DFT results

A phosphorus atom occupying a sulfur lattice site (P_S) (site 4 of 4) in hexagonal MgS (P6_3mc, #186) (1 in 24) was studied in DFT-PBE, where its net spin magnetisation per cell equals 1 Bohr magnetons and its max. atomic spin moment m_s equals 0.587 Bohr magnetons.
A mercury atom occupying a boron lattice site (Hg_B) in monoclinic Na3BN2 (P2_1/c, #14) (1 in 4) was studied in DFT-PBEsol, where its net spin magnetisation per cell equals 1 Bohr magnetons and its max. atomic spin moment m_s equals 0.362 Bohr magnetons.
The neutral silicon vacancy (V_Si) (site 1 of 2) in monoclinic Sn3GeSi2N8 (Pm, #6) (28-atom cell) was studied in DFT-PBEsol (remark: doubtful: the moment doesn't fit the electron count, so bands are partly filled on this k-mesh), where its net spin magnetisation per cell equals 3.502 Bohr magnetons and its max. atomic spin moment m_s equals 0.749 Bohr magnetons.
Within rVV10, the neutral hydrogen vacancy (V_H) (site 2 of 2) in hexagonal LaYH6O6 (P-6, #174) (28-atom cell) is found to have a net spin magnetisation per cell of 1 Bohr magnetons and a max. atomic spin moment m_s of 0.610 Bohr magnetons.
Within WC, a neutral Mg-on-Ti antisite in MgB2TiO6 (R-3) (40-atom cell) is found to have a net spin magnetisation per cell of 2 Bohr magnetons and a max. atomic spin moment m_s of 0.189 Bohr magnetons.
Within PBE+D4, a nitrogen atom occupying a sulfur lattice site (N_S) in zinc-blende ZnS (25% N) (remark: doubtful) is found to have a net spin magnetisation per cell of 0.287 Bohr magnetons and a max. atomic spin moment m_s of 0.070 Bohr magnetons.
Within DFT (LDA), the neutral silicon vacancy (V_Si) (6-fold site) in rhombohedral GeSi5N8 (R-3m, #166) (28-atom cell) is found to have a net spin magnetisation per cell of 0.011 Bohr magnetons and a max. atomic spin moment m_s of 0.002 Bohr magnetons.
Within PBEsol0, a zinc atom occupying a bismuth lattice site (Zn_Bi) (site 2 of 2) in rhombohedral MgBi2TiS6 (R3, #146) (1 in 6) (remark: doubtful) is found to have a net spin magnetisation per cell of 0.500 Bohr magnetons and a max. atomic spin moment m_s of 0.067 Bohr magnetons.
Within DFT-PBEsol, a neutral Al vacancy in ScAlN2 (P4/mmm) (32-atom cell) (remark: doubtful) is found to have a net spin magnetisation per cell of 0.934 Bohr magnetons.
Within PBE+D3(BJ), a fluorine atom occupying a sulfur lattice site (F_S) (site 2 of 3) in trigonal Mo2S3Se (P3m1, #156) (1 in 12) is found to have a net spin magnetisation per cell of 0.999 Bohr magnetons and a max. atomic spin moment m_s of 0.275 Bohr magnetons.
The neutral zinc vacancy (V_Zn) (site 2 of 2) in hexagonal CdZn2O3 (P6_3mc, #186) (36-atom cell) was studied in DFT-PBEsol (remark: doubtful: the moment doesn't fit the electron count, so bands are partly filled on this k-mesh), where its net spin magnetisation per cell equals 1.17 Bohr magnetons and its max. atomic spin moment m_s equals 0.205 Bohr magnetons.
Within DFT-PBEsol, Ag substituting for Mn in Cs2MnTe2 (C2/c) (1 in 6) is found to have a net spin magnetisation per cell of 4 Bohr magnetons and a max. atomic spin moment m_s of 4.299 Bohr magnetons.